Simulation summary

## Li$_3$GaRh$_2$O$_6$ (lithium gallium rhodium oxide) (C2/m, monoclinic)
hybrid DFT (HSE06) results
calculated least direct gap: 3.85 eV
calculated band gap with spin-orbit coupling: 3.83 eV

## PdCu3Ga8 (Pm-3m)
DFT (r2SCAN) results
colour CIELAB (L*): 84
colour CIELAB (a*): 2
colour CIELAB (b*): -10
colour CIELAB (C*): 10

## Hf$_3$Al intermetallic (P6$_3$/mmc, hexagonal)
DFT (r2SCAN) results
states at the Fermi level: 0.53 per eV per atom

## Ca$_3$RhGa$_3$Ge$_2$ (calcium rhodium gallium germanide) (P$\bar{6}$2m, hexagonal)
DFT (r2SCAN) results
mean Bader charge (Ca): 1.34 e
mean Bader charge (Rh): -1.18 e
mean Bader charge (Ga): -0.06 e
mean Bader charge (Ge): -1.32 e

## ScNiRuP$_2$ (scandium nickel ruthenium phosphide) (I$\bar{4}$m2, tetragonal), 99Ru Mössbauer parameters
DFT (r2SCAN) results
isomer shift against Ru metal (Ru): -0.42 mm/s
quadrupole coupling (Ru): -0.03 mm/s
field gradient Vzz (Ru): -0.44 ×10²¹ V/m²
field gradient's asymmetry (Ru): 0.00

## NdPdP (neodymium palladium phosphide) (P6$_3$/mmc, hexagonal)
DFT (r2SCAN) results
bulk modulus: 117 GPa

## Ba2RhPdIn6 (Immm)
DFT (r2SCAN) results
states at the Fermi level per eV per atom of its element (Ba 5d): 0.38
states at the Fermi level per eV per atom of its element (Rh 4d): 0.41
states at the Fermi level per eV per atom of its element (Pd 4d): 0.18
states at the Fermi level per eV per atom of its element (In 5s): 0.047
states at the Fermi level per eV per atom of its element (In 5p): 0.26

## Y$_2$RuGe$_2$ (yttrium ruthenium germanide) (P4/mbm, tetragonal)
DFT (r2SCAN) results
formation energy: -0.82 eV per atom

## RhCuSn4 (I41/amd)
DFT (r2SCAN) results
formation energy: -0.17 eV per atom

## 1T-manganese diselenide (P$\bar{3}$m1, trigonal)
r2SCAN+rVV10 results
calculated band gap: 0.00 eV

## Zr$_2$CrZn intermetallic (P4/mmm, tetragonal)
DFT (r2SCAN) results
volume: 18.4 Å³ per atom

## BaZn$_2$Ga$_6$ intermetallic (P4/mmm, tetragonal)
DFT (r2SCAN) results
remark: metallic, and in good metals electrons carry most of the heat
bulk over shear modulus: 2.40
longitudinal sound speed: 3.71 km/s
transverse sound speed: 1.92 km/s
mean sound speed: 2.15 km/s
Debye temperature: 235 K
minimum lattice thermal conductivity: 0.57 W/(m K)

## FeIr$_2$Pd intermetallic (R$\bar{3}$m, rhombohedral)
DFT (r2SCAN) results
magnetisation: 0.65 T
spin polarisation at Fermi level: 20 %

## Y$_2$Ni$_3$CuAl$_4$ intermetallic (P$\bar{4}$m2, tetragonal)
DFT (r2SCAN) results
field gradient Vzz (Y): 3.56 ×10²¹ V/m²
field gradient's asymmetry (Y): 0.18
field gradient Vzz (Cu): 1.61 ×10²¹ V/m²
field gradient's asymmetry (Cu): 0.00
quadrupole coupling size (Cu): 8.58 MHz
highest NQR line (Cu): 4.29 MHz

## TlCaErBr$_6$ (thallium calcium erbium bromide) (P$\bar{3}$1c, trigonal)
r2SCAN+rVV10 results
remark: 4f levels left out
calculated least direct gap: 4.29 eV
calculated band gap with spin-orbit coupling: 3.86 eV
calculated least direct gap with spin-orbit coupling: 3.91 eV

## Zn$_2$GaPN$_4$ (I$\bar{4}$, tetragonal)
GW (G0W0 from r2SCAN) results
calculated least direct gap: 4.68 eV
quasiparticle weight at valence top: 0.79
quasiparticle weight at conduction bottom: 0.82
calculated band gap with spin-orbit coupling: 4.13 eV
calculated least direct gap with spin-orbit coupling: 4.67 eV

## La$_2$Mo$_2$O$_7$ (lanthanum molybdenum oxide) (Pnnm, orthorhombic)
hybrid DFT (HSE06) results
calculated least direct gap: 1.13 eV

## Cs$_2$RuTe$_3$O$_{12}$ (R$\bar{3}$m, rhombohedral)
r2SCAN shifted to the HSE06 gap results
refractive index at long wavelengths: 2.13
electronic permittivity: 4.53
refractive index at 589 nm: 2.33
birefringence at long wavelengths: 0.219
birefringence at 589 nm: 0.426
onset of direct absorption at 1 per μm: 2.17 eV

## HfNiPdPt intermetallic (Pmmm, orthorhombic)
DFT (r2SCAN) results
electrons per atom (filled shells, Pt 5d): 8.9
band centre from the Fermi level (filled shells, Pt 5d): -4.66 eV

## K$_2$ThIrO$_6$ (potassium thorium iridium oxide) (Fm$\bar{3}$m, cubic)
DFT (r2SCAN) results
sizes of spin moments (with spin-orbit coupling, Ir): 1.03 μB
sizes of spin moments (with spin-orbit coupling, O): 0.14 μB

## Ca$_4$RuN$_4$ (calcium ruthenium nitride) (P$\bar{1}$, triclinic)
r2SCAN with spin–orbit coupling results
r2SCAN gap with the coupling: 0.10 eV

## La$_2$Rh$_3$CuAs$_4$ (lanthanum rhodium copper arsenide) (P$\bar{4}$m2, tetragonal)
DFT (r2SCAN) results
unscreened plasma energy of free electrons: 3.81 eV
least unscreened plasma energy over polarisations: 2.24 eV
lowest plasmon: 16.13 eV
sunlight absorbed by an opaque piece: 47 %
daylight through a 10 nm film: 40 %
width of hyperbolic range: 0.00 eV

## Y$_3$FeZn intermetallic (C2/m, monoclinic)
DFT (r2SCAN) results
elastic constant (C44): 21.1 GPa
elastic constant (C55): 16.4 GPa
elastic constant (C66): 21.0 GPa
elastic constant (C15): -9.7 GPa
elastic constant (C25): 1.4 GPa
elastic constant (C35): 0.0 GPa

## Ni(UO2)2(PO4)2·12H2O (P-1)
hybrid DFT (HSE06) results
calculated band gap: 4.23 eV